{"compound": "clean (-111) facet of m-HfO2", "system": "etch step ClF3(g) → ClF (on 1 O) + 2 F (each on 1 Hf) (ClF3 breaking its Cl-F bond), periodic surface cell, 1.31 nm² in area", "method": "r2SCAN+rVV10", "zero-point correction to the adsorption energy before reaction [eV]": 0.03, "zero-point correction to the reaction energy (from the separated reactants to the product) [eV]": 0.04}
{"compound": "β-Si3N4(0001) slab with 6.0 NH2 and 6.0 NH surface sites per nm²", "system": "reaction N-SiH2I* + NH2 → N-SiHI* + NH3 (hydrogen abstraction by a radical; following N-H* + SiH2I2 → N-SiH2I* + HI; the grafted Si is bonded to one NH of the surface), simulation box cross-sectional area: 1.50 nm2", "method": "r2SCAN+rVV10", "remark": "no other adsorption site was searched", "zero-point correction to the adsorption energy before reaction [eV]": 0.04}
{"compound": "α-cristobalite SiO2(101) with single silanols (one OH per surface Si) at 4.9 per nm²", "system": "reaction O-HfCl3* + N2H4 → O-HfCl2(NHNH2)* + HCl (co-reactant's ligand exchange; following O-H* + HfCl4 → O-HfCl3* + HCl; the grafted Hf is bonded to one O and one OH of the surface), slab model with a 1.63 nm² lateral cell", "method": "r2SCAN+rVV10", "zero-point correction to the adsorption energy before reaction [eV]": 0.10, "zero-point correction to the reaction energy (from the separated reactants to the separated products) [eV]": -0.12}
{"compound": "Si(001)-(2×1):H surface with SB steps of the rebonded type, bare only at the reaction site", "system": "reaction GeCl2(g) → GeCl2* (addition to dangling bonds; the Ge atom bridges the two sites) at two neighbouring rebonded atoms at a step's foot (bare Si and bare Si), slab model with a 4.73 nm² lateral cell", "method": "r2SCAN+rVV10", "remark": "one of the step's bonds has already formed", "zero-point correction to the adsorption energy before reaction [eV]": 0.04}
{"compound": "Si0.5Ge0.5(100)-(2×1), with one F on each dimer atom", "system": "etch step (*Ge)SiF3 + H(g) → *Ge• + SiHF3(g) (H• breaking the last Si-Ge back bond, from the Si side; once the site has reacted with 2 F2), initial bond lengths at one Si site: Si–F 1.56, 1.59, 1.59 Å, Si–Ge 2.36 Å, cell area 1.22 nm²", "method": "r2SCAN+rVV10", "remark": "one random arrangement of the alloy", "zero-point correction to the adsorption energy before reaction [eV]": 0.03, "zero-point correction to the reaction energy (from the separated reactants to the separated products) [eV]": 0.20}
{"compound": "hydroxylated α-Al2O3(0001), with 15.3 bridging OH per nm²", "system": "reaction O-SiMe3* + Al2Me6 → O-Al2Me5* + SiMe4 (inhibitor's displacement; following O-H* + SiMe3(NMe2) → O-SiMe3* + HNMe2; the grafted Si is bonded to one O of the surface), 1.37 nm² cell", "method": "r2SCAN+rVV10", "zero-point correction to the adsorption energy before reaction [eV]": 0.00}
{"compound": "fluorinated bixbyite In2O3(111), with 3.4 bridging F per nm²", "system": "etch step HCl(g) → Cl (on 3 In) + H (on 1 O) (HCl splitting its H-Cl bond, starting over In and O), 1.78 nm² cell", "method": "r2SCAN+rVV10", "zero-point correction to the adsorption energy before reaction [eV]": 0.04, "zero-point correction to the reaction energy (from the separated reactants to the product) [eV]": 0.15}
{"compound": "hydroxylated monoclinic ZrO2(001) with 7.5 bridging OH/nm²", "system": "reaction O-H* + Zr(NMe2)4 → O-Zr(NMe2)3* + HNMe2 (first ligand exchange), slab model with a 1.07 nm² lateral cell", "method": "r2SCAN+rVV10", "remark": "crowded by its periodic images", "zero-point correction to the adsorption energy before reaction [eV]": 0.07}